We ran DFT-PBEsol on ZrAuGa [F-43m] and found that its electron band mass is 0.36 m_e.

We ran DFT-r2SCAN on strontium diphosphate [C2/m, monoclinic] and found that its electron band mass is 0.51 m_e.

When KNaSr2Br6 [R3, rhombohedral] is calculated with DFT (LDA), the electron band mass is 0.33 m_e.

We ran vdW-DF2 on gallium tantalate [Cmmm, orthorhombic] and found that its electron band mass is 0.55 m_e.